DFT results

## Ta₂VSnSe₈ [P3m1], -3% strain along the [11-20] axis, no transverse cell relaxation
r2SCAN+rVV10 results
net magnetic moment: 0.10 μB per atom

## TiTcNiAl [F-43m]
PET-OMat-S (machine-learned potential) results
shear modulus (Hill average): 87.12 GPa
Young's modulus (Hill average): 224.4 GPa
elastic constant C11: 287.6 GPa
elastic constant C12: 120.8 GPa
elastic constant C44: 89.70 GPa
Poisson's ratio (Hill average): 0.288

## Rh₃Ni₃Ag₂Al₈ [P4/mmm], keeping the Rh₃Ni₃Cu₂Al₈ lattice
BEEF-vdW results
calculated band gap: 0.00 eV

## C₈H₄Sb₂ [P2₁/c]
rVV10 results
volume: 16.3 Å³ per atom

## Fe₃CoPdMn [P3m1], at 5 GPa
PBEsol+DMFT results
largest lasting moment of a d shell in the paramagnet: 3.467 μB
largest instantaneous moment of a d shell: 3.647 μB

## PdAg [P2₁/m], keeping the AuAg lattice
HISS results
calculated band gap: 0.00 eV

## Ti₆IrPd [Pm-3]
RPA@r2SCAN results
formation energy: -0.42 eV per atom

## NiO [I4/m]
DFT (PBEsol) results
density: 5.992 g/cm³
mean distance to the nearest neighbour: 1.854 Å
lattice constant a: 6.719 Å
lattice constant c: 3.668 Å
mean distance from the Ni site to its 4 nearest neighbours: 1.887 Å
experiment: NiO (NaCl type, Fm-3m): density = 6.8 g/cm³ (pycnometry)